Computed values

We ran DFT-PBEsol on monoclinic Ge5S2Se2Te (Cm, No. 8) and found that its computed energy separation between the highest filled and lowest empty states is 0.044 eV.

When a film, in (110) orientation, of ScNi (ca. 9 Å thick, outermost nickel exchanged for palladium) is calculated with DFT-PBEsol, the electronic density of states near the Fermi level (within about 0.2 eV) is 0.676 states/eV per atom.